Simulation summary

Compound & Symmetry & Theory & Atomic volume [Å^3/atom] \\
\hline
AlPt & #123 & DFT-PBE & 14.8 \\